Calculated properties

formula, symmetry, system, method, remark, result
Na2Ca6O7, P-3m1, -, DFT-HSE06, -, calculated smallest valence-to-conduction band separation at the same k-point 1.88 eV
LiCdRe3N6, R3, -, DFT-HSE06, -, calculated smallest valence-to-conduction band separation at the same k-point 1.04 eV
Cs4AgF5, I4, -, DFT-HSE06, -, calculated smallest valence-to-conduction band separation at the same k-point 4.78 eV
Sr3Mn2O7, I4/mmm, -, r2SCAN+U, -, calculated smallest valence-to-conduction band separation at the same k-point 1.06 eV
Ra2WMoO6, R-3m, -, r2SCAN+U, -, calculated smallest valence-to-conduction band separation at the same k-point 1.33 eV
Na2TcI6, R-3, -, r2SCAN+rVV10, -, calculated smallest valence-to-conduction band separation at the same k-point 1.21 eV
Li2(BF4)F, I41/amd, -, DFT-r2SCAN, -, calculated smallest valence-to-conduction band separation at the same k-point 8.72 eV
Ba2BiAt, P63/mmc, -, DFT-HSE06, -, calculated smallest valence-to-conduction band separation at the same k-point 1.58 eV
Ag2BaS2, I4/mmm, -, r2SCAN+rVV10, -, calculated smallest valence-to-conduction band separation at the same k-point 1.50 eV
CsAuCl2, I4/mcm, -, DFT-HSE06, -, calculated smallest valence-to-conduction band separation at the same k-point 4.96 eV
Na2LiSb, F-43m, -, r2SCAN+rVV10, -, calculated smallest valence-to-conduction band separation at the same k-point 1.68 eV
Tb2S3, Cmcm, -, DFT-r2SCAN, 4f levels left out, calculated smallest valence-to-conduction band separation at the same k-point 1.47 eV
SiAs2O5, P-421m, -, DFT-PBE, -, calculated smallest valence-to-conduction band separation at the same k-point 4.05 eV
CaO2, Pa-3, no spin, DFT-PBE, -, calculated smallest valence-to-conduction band separation at the same k-point 3.45 eV
K5Na3O4, P-42m, -, DFT-HSE06, -, calculated smallest valence-to-conduction band separation at the same k-point 3.18 eV; density ρ 2.42 g/cm3; energy above the convex hull of competing phases 56 meV/atom
Tl2PbTe2, R-3m, -, DFT-HSE06, -, calculated smallest valence-to-conduction band separation at the same k-point 1.02 eV